Calculations on PtPdTe3S (P3m1) with r2SCAN+rVV10 (remark: doubtful: the average over energy may be far from the value at the Fermi level itself, and can even change the other way) yield a density of electronic states g(E) within roughly 0.2 eV on either side of the Fermi level of 0.462 states/eV per atom.
With optB88-vdW, we obtain for the (1 1 0) facet of Hg<sub>2</sub>SeTe (Pmn2<sub>1</sub>, no. 31) (film thickness 12.0 Å) (remark: doubtful: the cells may differ in a second way, such as a distortion that only some of them made, so their differences needn't come from the stated change) a calculated smallest direct gap of 1.124 eV.
Calculations on TaNb<sub>2</sub>WS<sub>8</sub> (Pmm2, no. 25) with PBEsol+DMFT yield a maximum PM-phase persistent d-shell moment of 0.244 μ_B and a largest instantaneous d-shell magnetic moment of 1.695 μ_B.
Calculations on Ta4Nb5Rh (P4/mmm) with DFT (r2SCAN) yield a lattice constant a of 3.277 Å, a unit-cell edge length c of 16.35 Å, a crystallographic density D<sub>x</sub> of 12.21 g/cc, a mean nearest-neighbour (NN) spacing of 2.822 Å and a shortest interatomic distance of 2.789 Å.
Calculations on the (0001) facet of Pd<sub>2</sub>Sn<sub>3</sub> (P6<sub>3</sub>/mmc, no. 194) (film thickness 19.5 Å) with WC (remark: doubtful: it includes the strain energy of another functional's geometry) yield a surface energy γ of 1.0 J/m^2.
With MACE-MPA-0 (machine-learned potential), we obtain for Mo<sub>5</sub>WFe<sub>2</sub>S<sub>8</sub> (P1, no. 1) an average volume per atom of 17 Å³/atom.
With SevenNet-0 (machine-learned potential), we obtain for V<sub>La</sub><sup>×</sup> (next to 1 Cu and 1 O) in La<sub>4</sub>Cu<sub>2</sub>O (I4/mmm, no. 139) (35 atoms per supercell, pure elements as reference) (remark: doubtful: it relaxed to a cell whose proportions differ from the given one's by over 8%) a formation enthalpy of 0.3 eV.
With DFT (r2SCAN), we obtain for Br<sub>S</sub> (site 8 of 8) in Cd<sub>3</sub>HgS<sub>4</sub> (P1, no. 1) (1 in every 16 substituted) a lattice constant a of 4.215 Å, a lattice constant b of 8.033 Å, a unit-cell edge length c of 13.06 Å, a mean dopant-site bond length (CN = 4) of 2.899 Å and a relative change in mean atomic volume of 2.706 %.
Calculations on Cu<sub>Pt</sub><sup>×</sup> in PtCuPS<sub>2</sub> (Cmc2<sub>1</sub>, no. 36) (30 atoms per supercell, pure elements as reference) with DFT (r2SCAN) yield a formation enthalpy of 2.3 eV.
Calculations on ZrRuFeSn (F-43m, no. 216) with r2SCAN+rVV10 (remark: doubtful: it includes the strain energy of another functional's geometry) yield an enthalpy of formation of -0.3 eV/atom.
With optB88-vdW, we obtain for the (11-20) facet of Ta<sub>4</sub>ZnGaC<sub>2</sub> (P-6m2, no. 187) (film thickness 4.6 Å) (remark: doubtful: it includes the strain energy of another functional's geometry) a surface energy γ of 2.7 J/m^2.
With SevenNet-l3i5 (machine-learned potential), we obtain for SrAu<sub>2</sub>SnS<sub>4</sub> (I222, no. 23) an enthalpy of formation of -0.7 eV/atom.
With PBEsol+DMFT, we obtain for Co<sub>3</sub>GaIn<sub>3</sub> (R-3m, no. 166) a maximum PM-phase persistent d-shell moment of 0.329 μ_B, a largest instantaneous d-shell magnetic moment of 1.395 μ_B and a quasiparticle mass enhancement of 1.718.
Calculations on YAuSi (P-6m2, no. 187) with hybrid DFT (HSE06) (remark: doubtful: it includes the strain energy of another functional's geometry) yield an enthalpy of formation of -0.9 eV/atom.
Calculations on the (11-20) facet of RhCo<sub>5</sub>Ni (R3m, no. 160) (film thickness 6.3 Å) with DFT (r2SCAN) yield a vacuum work function of 4.5 eV.
With HISS, we obtain for AuCu<sub>2</sub> (I4<sub>1</sub>/amd, no. 141) a calculated band gap of 0.0 eV.